First-principles data

RPBE//rev-vdW-DF2 predicts that the reaction Ru(hfac)* + H* → Ru* + Hhfac* on Ru(0001) (Hhfac: hexafluoroacetylacetone (enol), hfac: hexafluoroacetylacetonate) (remark: this method puts whole depositions too far uphill) has a ΔE$_{r}$ (each adsorbed species calculated separately) of 0.18 eV.
r²SCAN+rVV10//PBE0-D3(BJ) predicts that the gas-phase reaction Al(C2H5)2(dmap) → Al(dmap) + CH3CH2CH2CH3 (dmap: 1-dimethylamino-2-propoxide) (remark: not checked against measurements) has a Δ$_{r}$H(298 K) of 145.3 kJ mol⁻¹.
HSE06 + Boltzmann transport with a constant mean free path gives full-Heusler ScNi$_{2}$Sn (structure optimized with r2SCAN) (remark: the same calculation in r2SCAN missed its lab check) a normal Hall coefficient at 295 K (low field, negative for n-type conduction) of 3.55 ×10⁻¹⁰ m³/C.
B2GP-PLYP-D3(BJ)//ωB97X-D3(BJ) predicts that the gas-phase dissociative ionization e⁻ + GeCl3(Me-amd) → GeCl3 + Me-amd⁺ (rearranged) + 2 e⁻ (Me-amd: N,N'-dimethylacetamidinato) (remark: not checked against measurements) has a thermochemical onset at 0 K of 11.63 eV.
r²SCAN+rVV10 gives a freestanding (001)-oriented monoclinic HfO$_{2}$ (P21/c) thin film with a thickness of 6 cation layers (2×1 cell, bare, doped with 2 N for O and 1 O vacancy per 53 Å² cell, dopants in the middle layers) (remark: not checked against measurements) a mean number of cations bound to N of 4, a mean N bond distance of 2.145 Å, an average Bader charge of N of -1.69 e, a shortest N–vacancy distance d(N–V_O) of 4.04 Å, a nearest-neighbor N–N distance of 5.44 Å and a shortest distance from O vacancy to N of 2.24 Å.
transition-state theory on HSE06-D3(BJ)//r²SCAN+rVV10 gives RuO4 adsorbed on a full inhibitor layer of pivalic acid (bound by tBuCOOH + NH2* → C5H9O2* + NH3; 3.4 per nm²), less one molecule per cell, on amorphous Si$_{3}$N$_{4}$ with 4.3×10¹⁴ cm⁻² NH$_{2}$ and 4.3×10¹⁴ cm⁻² NH (1.16 nm² supercell, gas pressure 10 Pa) (remark: not checked against measurements; one patch of a glass that a learned potential made; the slab has a lower form; with estimated vibrations) a log10 of the equilibrium site occupancy (fraction of sites) by the intact molecule at 250 °C, neglecting reactions of -5.7.
DFT (r2SCAN) predicts that an In atom (neighbours O at 2.06, 2.08, 2.08 and 2.09 Å; nearest metal In at 3.16 Å; 2.26 Å from the defect) at an O vacancy (charge +2; the missing O was bonded to 1 In, 1 Ga and 1 Zn; nearest metals Ga at 2.0 Å, Zn at 2.1 Å, In at 2.3 Å, Ga at 2.6 Å and Ga at 3.3 Å) in low-density non-crystalline InGaZnO$_{4}$ (mass density 5.53 g/cm³) (remark: not checked against measurements; a learned potential made the glass; includes a lasting rearrangement of the glass; without the cell's charged background, about 0.2 eV higher per unit of positive charge; with the core hole its sign may differ) has an initial-state In 1s core-level shift (CLS) from the mean In binding energy in the defect-free film of 0.77 eV and an initial-state In 1s core-level binding energy shift relative to the same atom in the defect-free structure of 0.53 eV.
r²SCAN+rVV10//rev-vdW-DF2 gives C$_{2}$H$_{2}$ on a ScSi(010) surface terminated by both Sc and Si atoms (indexed with c < a < b) (remark: the same calculation in rev-vdW-DF2 missed its lab check; the program warned about an electronic state) an adsorption energy ΔE$_{ads}$ (exothermic negative) of -2.21 eV and a formation energy ΔE$_{f}$ with respect to gaseous CH$_{4}$ and H$_{2}$ of 2.70 eV.